DFT results

Task: estimate the r²SCAN+U result for monoclinic nickel cobalt fluoride NiCoF<sub>6</sub> in P2<sub>1</sub>/c, no. 14.
Answer: theoretical band gap 1.57 eV